DFT results

We ran GGA-PBE on CdZnO2 (space group P-4m2) and found that its density is 5.981 g/cm³, its mean distance to the nearest neighbour is 2.069 Å, its mean distance from Zn to its 4 nearest neighbours is 2.019 Å and its mean distance from Cd to its 4 nearest neighbours is 2.221 Å.
When a 2D slab of CdCl2 (space group R-3m) (thickness of 2 layers) is calculated with r2SCAN+D3(BJ), the electron affinity is 3.9 eV.
We ran PET-OMat-S (machine-learned potential) on a (1 1 1)-oriented Pd surface (space group Fm-3m) (d_slab = 11.2 Å) and found that its surface energy is 1.3 J/m². In the lab, Pd (fcc, Fm-3m) shows a mean surface energy of 2.1 J/m².
When B_{i}^0 in MnB2 (space group P6/mmm) (24-atom supercell, B-rich conditions) is calculated with LDA (remark: doubtful: it includes the strain energy of another functional's geometry), the formation energy is 3.4 eV.
We ran r²SCAN on a (11-20)-oriented surface of nickeline (NiAs) (d_slab = 5.5 Å) and found that its work function is 5.0 eV.
We ran GGA-PBEsol on a (1 0 0)-oriented GeSiO4 surface (space group Cmmm) (d_slab = 6.1 Å) and found that its mean distance to the nearest neighbour is 1.742 Å, its distance between the film's outermost nuclei is 5.800 Å and its shortest distance between two atoms is 1.661 Å.
When Zn_{In} in GaIn3N4 (space group P-43m) (substituted fraction x = 1/12) is calculated with mBJ, the calculated widest gap near the Fermi level is 1.047 eV and the calculated gap between filled and empty levels is 0.000 eV.
We ran PBE+D3(BJ) on a 2D slab of GaIn2Se2S (space group Cm) (thickness of 2 layers) and found that its cleavage energy is 0.3 J/m².
When SnCSi (space group P3m1) is calculated with SevenNet-0 (machine-learned potential), the formation energy is 0.5 eV per atom.
When a (11-20)-oriented GeSi3 surface (space group R3m) (5.9 Å slab, dangling bonds saturated with H) is calculated with HSE06@PBE, the ionization energy is 5.2 eV.
When a (1 1 0)-oriented CsCl-type AgLi surface (space group Pm-3m) (d_slab = 13.2 Å) is calculated with GGA-PBEsol (remark: doubtful), the density of states within about 0.2 eV of the Fermi level is 0.310 states/eV per atom.
When the (001) surface of rock-salt AgCl (space group Fm-3m) (10.9 Å film) is calculated with PBE+D3, the ionization energy is 5.4 eV. Experimentally, AgCl (Fm-3m) has an ionisation energy of 6 eV (photoemission threshold).
We ran PET-OMat-S+D3(BJ) (machine-learned potential) on Sb_{i}^0 in Sb2Se2Te (space group R3m) ((0001) biaxial strain ε = +2%, 35-atom cell, relative to the pure elements) and found that its formation energy is 1.9 eV.
We ran PET-OMat-S (machine-learned potential) on V_{In}^0 (next to 4 P) in In3P2As (space group P3m1) (supercell size: 24 atoms, reference: pure elements) and found that its formation energy is 3.9 eV.
When SnTiBa2O6 (space group Fm-3m) is calculated with PBEsol+U, the calculated band gap is 2.9 eV.
We ran GGA-PBE on In5GaP6 (space group P31m) and found that its hole mass (harmonic mean over directions) is 0.142 m_e and its energy of mixing from GaP and InP in the P63mc structure is 7.126 meV/atom.